Q: What does HISS give for substitutional C on the O site near the amorphous Al2O3/bixbyite In2O3(001) interface (0.4 Å from interface 1 on the amorphous Al2O3 side) (remark: one site in one model; includes a wider rearrangement of the stack; the same calculation in HSE06 missed its lab check)?
A: The transition level above valence band of bixbyite In2O3 (+4/-2) is 3.45 eV.